Crystal; Symmetry; System; Theory; Remark; Result; measured
ordered AlP0.6Sb0.4; No. 160; -; HSE06; -; theoretical bandgap energy 1.00 eV; -
Sc5Pd; C2/m; -; HSE06; -; theoretical bandgap energy 0.00 eV; -
chalcopyrite CuInS2; I-42d; -; PBEsol; -; bulk modulus B 76 GPa; bulk modulus = 71.1 GPa (chalcopyrite)
MgVFe4; No. 216; on the lattice of MgTiFe4; r2SCAN; doubtful; "average nearest-neighbor distance 2.565 Å; mean distance between the vanadium site and the 16 closest atoms 2.889 Å"; -